pentlandite-type Co8RuS8(110) (outermost layer a half layer of Co4S4, subsurface Co4RuS4 and Co4S4) was studied in DFT-r2SCAN, where its tensile surface stress averaged over directions equals -0.4 N/m.